First-principles data

- rock-salt magnesium monoxide, Hg-on-Mg substitution, charge +1, spin 1/2, about D4h symmetry, nucleus: Mg with 6 O at 2.06 to 2.14 Å, 3.03 Å from the atom with the most spin, mean of 4 alike: DD-PBE0 on HSE06 geometries (remark: the isotropic part lacks core polarization) ²⁵Mg isotropic hyperfine coupling constant 1.06 MHz, anisotropic ²⁵Mg hyperfine coupling constant b (A∥ = a + 2b) 0.07 MHz
- amorphous InGaO_x (In/Ga = 1/1), O atom (bonded to 2 In and 2 Ga; 3.26 Å from the defect) at an O vacancy (charge +2; the missing O was bonded to 1 In and 3 Ga; nearest metals Ga at 2.2 Å, Ga at 2.3 Å, Ga at 2.3 Å, In at 2.7 Å and Ga at 3.0 Å): r²SCAN (remark: such values missed their lab check; a learned potential made the glass; the sign means little, as η is near 1) C_Q(¹⁷O) -1.84 MHz, electric field gradient asymmetry parameter 0.91
- hexagonal lanthanum sesquioxide [P-3m1], Co-on-La substitution, charge -2, spin 1, about C1 symmetry, nucleus: Co with 3 O at 1.91 to 2.29 Å and 2 La at 3.08 to 3.10 Å, part of the defect and with the most spin: PBEsol on HSE06 geometries (remark: not checked against measurements) ⁵⁹Co NQCC 69.7 MHz
- BiSbTe3 [P2/m], Pb-on-Bi substitution, ordered structure, atoms exchanged with the bulk elements: r2SCAN+rVV10 with HSE06 band edges (remark: an unsure finite-size correction; not checked against measurements) formation energy (EF = Eg/2) -0.32 eV, q minimizing the formation energy E_f(q) at EF = Eg/2 above the VBM -1 e
- nickel [Fm-3m], [010] step on the (100) surface, obtained from the unreconstructed stepped (401) surface with single-layer steps and 6.9 Å terraces: LDA on rescaled PBEsol geometries (remark: the same calculation in r2SCAN+rVV10 missed its lab check) E_step per period along the step 425 meV, step energy per unit length 124.2 meV/Å
- monolayer MoTe2 with an adsorbed Sn_4 cluster, unreacted adsorbed state: PBEsol (remark: the same calculation in r2SCAN+rVV10 missed its lab check) E(heaped or upright) − E(flat-lying) 0.60 eV
- interfacial diffusion of N at the Rh(111)/β-Si3N4(0001) coincidence interface, 25:3 surface unit cells, twist angle 30°, in-plane strain in Si3N4 of 2% and 2%: RPBE (remark: the same calculation in r2SCAN missed its lab check; an idealized interface) [-101] diffusion activation energy, migration plus any defect formation 1.39 eV, [1-21] diffusion activation energy, migration plus any defect formation 1.39 eV, activation energy in the easiest direction minus the bulk value 0.26 eV, activation enthalpy of s·δ·Dgb relative to volume diffusion, lowest-energy direction -1.02 eV
- the reaction RhCp(CO)2* + O* → RhCp(CO)* + CO2* on Rh(211) precovered with 7.9 O per nm², 1.78 nm² cell: rev-vdW-DF2 (remark: this method missed its lab check on clean surfaces' barriers; the layer rearranges into a higher form than its reference, and a lower one may exist; an adsorbate's ring lies on the surface, and has nearly left its metal; the barrier may be too low, as DFT didn't follow the whole path) energy barrier measured from the isolated adsorbed reactants 1.41 eV
- an extra Bi atom in hydrogenated amorphous silicon nitride (SiN:H) with 20% H, Fermi level at mid-gap: r²SCAN (remark: not checked against measurements; the glass is a bond-switching model; no lower charge was tried) stable charge state q 0.00 e
- substitutional Cu on an Ga site with added H near the amorphous HfO2/amorphous InGaZnO4 interface, 3.1 Å into the a-InGaZnO4 from interface 1: HISS (remark: one site in one model; not checked against measurements) passivation energy with respect to molecular H2 for EF at midgap of amorphous InGaZnO4 (exothermic < 0) -2.96 eV
- H-terminated Si(110) (apart from the reaction site), band of the Si-H stretch of SiH bonded to Ge and two Si (one mode per cell) at the reacting site before the step Br* + H* → HBr(g) (at two bonded surface atoms (Ge-Br and Ge-H)), 1.3 nm² supercell: r2SCAN+rVV10 d_avg of the bonds involved in the stretching mode 1.492 Å, bond-parallel Cartesian force constant k∥ between the two bonded atoms 16.1 eV/Å²
- H-doped Σ7 (321)[-111] symmetric tilt grain boundary of bcc W, interstitial, 1.06 solute atoms/nm²: r2SCAN + Landauer transport (remark: this method missed its lab check on pure metals' clean boundaries; may not be converged) excess specific resistance relative to the clean boundary -0.010 fΩ m², resistance–area product (RA) 1.16 fΩ m², average reflection probability R 49.1 %, Landauer conductance divided by cross-sectional area 0.4235 ×10¹⁵ S/m²
- isolated neutral Si–Ti diatomic system, lowest-lying state found, central collision (b = 0), energy in the centre-of-mass frame: scalar-relativistic CCSD(T) (remark: not checked against measurements) minimum internuclear distance at a collision energy of 10 eV 1.424 Å, minimum internuclear distance at a collision energy of 30 eV 1.185 Å, minimum internuclear distance at a collision energy of 300 eV 0.672 Å, minimum internuclear distance at a collision energy of 1000 eV 0.4373 Å, minimum internuclear distance at a collision energy of 3000 eV 0.2839 Å
- gallium(III) antimonide [F-43m], Ga primary knock-on atom (PKA), PKA coordinated by 4 Sb, 144-atom supercell, 0 K, recoil direction [-1 -0.72 0.65], 11° from the direction to a bonded neighbor, impact parameter 0.5 Å with the Sb atom 2.6 Å ahead, single trajectory, PKA energy 15.7 eV: r2SCAN molecular dynamics (remark: the pseudopotentials are a few % off in the closest collision) PKA displacement at t = 6.44 fs 0.42 Å, PKA displacement at t = 8.21 fs 0.53 Å, PKA displacement at t = 11.93 fs 0.75 Å, PKA displacement at t = 19.01 fs 1.06 Å, PKA displacement at t = 28.6 fs 1.15 Å, PKA displacement at t = 40 fs 1.11 Å
- β-gallium sesquioxide [C2/m], S-on-O substitution complexed with an In-on-Ga substitution, charge +1, spin 1/2, on the O site with 3 Ga at a mean 1.91 Å and the Ga site with 6 O at a mean 2.00 Å, about C1 symmetry, nucleus: In with 5 O at 2.06 to 2.18 Å and 1 S at 2.53 Å, part of the defect, 2.53 Å from the atom with the most spin: DD-PBE0 on HSE06 geometries (remark: this charge is never the stable one; the isotropic part lacks core polarization) isotropic part of the ¹¹⁵In hyperfine interaction 66.2 MHz, b(¹¹⁵In) (A∥ = a + 2b) 23.2 MHz
- the reaction Si2H6* → 2 SiH3* on Si-terminated tetragonal MoSi2(112) precovered with 16.9 F per nm², 1.24 nm² cell: optB88-vdW//rev-vdW-DF2 (remark: not checked against measurements; the surface itself rearranges; the layer rearranges into a higher form than its reference, and a lower one may exist; the layer has a lower arrangement that the search missed; may include a further rebuilding of the surface) ΔEr (each adsorbed species calculated separately) 0.86 eV
- tantalum disilicide [P6222], freestanding [2-1-10]-oriented nanowire, 1.18 nm in diameter,, 36 atoms/cell, cell formula Ta12Si24: r²SCAN (remark: partly reconstructed from the ideal cut; magnetic here, unlike the bulk, perhaps spuriously) density of states at the Fermi level 0.336 states/(eV atom)
- bilayer of GaSe-type GaInS2 (S-Ga-In-S from the bottom) on GaSe-type GaInS2 (S-In-Ga-S from the bottom) in AbbA BccB stacking, stacking order: bottom → top, anions: uppercase: HSE06 on r2SCAN+rVV10 geometries (remark: not checked against measurements) valence band edge Ev relative to the upper vacuum level (at fractional position 0.14 along the line from Γ to K) -6.848 eV, contribution of layer 1 from the bottom to the valence band maximum 51 %, contribution of layer 2 from the bottom to the valence band maximum 49 %, CBM energy at the Γ point referenced to the top-surface vacuum level -4.352 eV, contribution of layer 1 from the bottom to the conduction band minimum 48 %, contribution of layer 2 from the bottom to the conduction band minimum 52 %
- an extra N atom in amorphous W64B20N16, in one cell, at the most stable site, with nearby atoms W 2.00, W 2.05, W 2.12, W 2.13, W 2.23 Å away, without zero-point energy: r²SCAN (remark: not checked against measurements; a learned potential made the glass) incorporation energy per atom at the most stable site (N2 gas reference) -0.80 eV
- 4H-carborundum [P63mc], F interstitial complexed with a Sc-on-Si substitution, 4H polytype, charge -1, spin 1/2, on the quasi-cubic site of Si, about C1 symmetry, nucleus: Sc with 1 F at 2.11 Å and 4 C at 2.11 to 2.26 Å, part of the defect, 2.26 Å from the atom with the most spin: PBEsol on HSE06 geometries (remark: this charge is never the stable one) integrated spin magnetization in the atom's Voronoi volume 0.097 electrons
- InGaZnO4 in the amorphous state, reaction Ga-O + H2O → Ga-OH + H-O of one molecule with one Ga-O bond, at one 1.84 Å bond picked for a low transition state and for a low product, with the attacked Ga bonded to 4 O, and the leaving O to 2 Ga and 1 Zn at angles of 111° and 123° to the bond: r2SCAN on r2SCAN+rVV10 geometries (remark: the same calculation in r2SCAN+rVV10 missed its lab check on reaction energies; a learned potential made the glass; other bonds change too; the search is unsure in glasses with a metal; the molecule splits at another bond first; the attacked bond doesn't fully break) reaction energy relative to the gas-phase molecule and the pristine glass (negative = exothermic) -0.58 eV
- zinc-blende ZnS [F-43m], interstitial Ru: r2SCAN with HSE06 band edges (remark: a lower state may be missing) zero-phonon line energy E_ZPL for capture of an electron by the defect with charge +2 2.06 eV, relaxation energy for electron capture in charge state +2 0.54 eV, average phonon energy for electron capture in charge state +2 27 meV, lower bound on the Huang–Rhys factor S for electron capture in charge state +2 20.1, configuration-coordinate crossing-point barrier for electron capture by the +2 charge state 1.08 eV, luminescence band width at room temperature for capture of an electron by the defect with charge +2 0.41 eV
- the gas-phase ligand exchange SiF4 + SiH2Cl2 → SiHF3 + SiHCl2F: transition-state theory with Eckart tunneling on CCSD(T)//ωB97X-D3(BJ) (remark: not checked against measurements) log10 rate constant (cm3 molecule-1 s-1, 100 °C, high-P limit) -40.3, log10 rate constant (cm3 molecule-1 s-1, 200 °C, high-P limit) -34.7, log10 rate constant (cm3 molecule-1 s-1, 300 °C, high-P limit) -31.1, log10 rate constant (cm3 molecule-1 s-1, 400 °C, high-P limit) -28.5
- BN [P63/mmc], layered hexagonal structure, in shear on (0001) along [2-1-10], other stresses relaxed: r2SCAN+rVV10 d_min(B–N) at peak stress (neighbor pairs of the unstrained lattice) 1.44 Å, maximum B–N bond length at peak stress (bonds as defined in the unstrained crystal) 1.44 Å